Ag3SbTe4 (space group C2/m) / OFR2 / density of states within about 0.4 eV of the Fermi level 0.437 states/eV per atom
CdZn$_{3}$SeTe$_{3}$ (space group R3m, no. 160), gallium dopant on a cadmium site (Ga$_\text{Cd}$), substituted fraction x = 1/4 / GGA-PBEsol / substitution energy 0.94 eV
Au$_{5}$AgGa (space group P4/mmm, no. 123), neutral silver vacancy (V$_\text{Ag}$), 28-atom supercell / HSEsol / density of states within about 0.4 eV of the Fermi level 0.266 states/eV per atom
Sb$_{2}$STe$_{2}$ (space group Cm, no. 8), phosphorus dopant on a sulfur site (P$_\text{S}$) (3-fold site), substituted fraction x = 1/6 / r²SCAN+D3(BJ) / substitution energy 1.21 eV
Eu$_{2}$SO$_{6}$ (space group C2/c, no. 15), neutral oxygen vacancy (V$_\text{O}$) (site 3 of 3), 36-atom supercell / GGA-PBEsol / density of states within about 0.4 eV of the Fermi level 1.507 states/eV per atom / spin polarisation near the Fermi level 100 % / net spin moment of the cell 50 μB / largest spin moment on one atom 6.213 μB
Sc$_{4}$ZrN$_{4}$ (space group I4/m, no. 87), neutral scandium vacancy (V$_\text{Sc}$), 36-atom supercell / BEEF-vdW / density of states within about 0.4 eV of the Fermi level 0.317 states/eV per atom
SnSi$_{6}$C$_{4}$Ge$_{3}$ (space group Cm, no. 8), neutral silicon vacancy (V$_\text{Si}$) (site 3 of 6), 42-atom supercell / DFT-LDA / density of states within about 0.4 eV of the Fermi level 0.159 states/eV per atom
CaPtGe (space group P2$_{1}$3, no. 198), (001) surface, 6.4 Å thick / r²SCAN / density of states within about 0.2 eV of the Fermi level 0.452 states/eV per atom
Ag2GeTe3 (space group Imm2), (100) surface, 8.9 Å film / DFT-LDA / ionization energy 5.12 eV
HfTiIr$_{4}$Zn$_{2}$ (space group P4/mmm, no. 123), neutral hafnium vacancy (V$_\text{Hf}$), 32-atom cell, chemical potentials of the pure elements / PET-MAD-S 1.6 (machine-learned potential) / formation energy 4.76 eV
LaCuNiGe2 (space group Cmme), Si substituting for Ge (5-fold site), 1 in 12 / MS-PBEl / density of states within about 0.4 eV of the Fermi level 0.429 states/eV per atom
ZrMnP (space group Pnma, no. 62), hafnium dopant on a zirconium site (Hf$_\text{Zr}$), doped with 12.5% hafnium / GGA-PBEsol / lattice constant a 6.362 Å / lattice constant b 3.596 Å / lattice constant c 7.391 Å / mean distance from the doped site to its 15 nearest neighbours 2.921 Å / change in volume per atom -0.310 %
CsCl-type RuSi (space group Pm-3m), Sb substituting for Si, 1 in 16 / HSE / density of states within about 0.4 eV of the Fermi level 0.123 states/eV per atom
HfVF$_{6}$ (space group Fm-3m, no. 225), titanium dopant on a vanadium site (Ti$_\text{V}$), substituted fraction x = 1/4 / GGA-PBEsol / substitution energy -0.80 eV
Cd$_{2}$HgSTe$_{2}$ (space group I-4m2, no. 119) / GGA-PBEsol / theoretical band gap 0.00 eV
TiNb (space group P4/mmm, no. 123), (110) surface, 9.7 Å thick / GGA-PBEsol / density of states within about 0.2 eV of the Fermi level 1.615 states/eV per atom
ZrSnSe$_{4}$ (space group P-1, no. 2) / rVV10 (remark: doubtful: it relaxed to a cell whose proportions differ from the given one's by over 8%) / bulk modulus 34 GPa
TiWO3 (space group C2/m) / GGA-PBEsol / formation energy -2.24 eV/atom
Ni2AgAl3 (space group P3m1), Co substituting for Ni (6-fold site), 1 in 8 / DFT-LDA / density of states within about 0.4 eV of the Fermi level 0.539 states/eV per atom
SrMgPd (space group Pnma, no. 62) / DFT-LDA / density of states within about 0.4 eV of the Fermi level 0.435 states/eV per atom
Tl$_{2}$CO$_{3}$ (space group C2/m, no. 12) / r²SCAN / shortest distance between two atoms 1.280 Å
Ta$_{5}$Si$_{3}$ (space group Fmmm, no. 69), chromium dopant on a silicon site (Cr$_\text{Si}$) (9-fold site), substituted fraction x = 1/12 / r²SCAN / substitution energy 3.33 eV
TaNb$_{2}$Ru$_{5}$ (space group Pbam, no. 55), (100) surface, 5.4 Å thick / r²SCAN / theoretical band gap 0.00 eV
MoSSe (space group Pnnm, no. 58), freestanding sheet, thickness 1 layer / r²SCAN+rVV10 / theoretical smallest direct gap 1.792 eV